compound	symmetry	theory	computed E$_g$ [eV]
olivine-type LiScSiO$_4$	-	DFT-HSE06	6.65
LiPb$_2$YSe$_4$	P2/m, monoclinic	DFT-HSE06	1.54
LaSnF$_5$	C2/c, monoclinic	DFT-HSE06	5.14
TlMgMnCl$_6$	P$\bar{3}$, trigonal	DFT-HSE06	1.56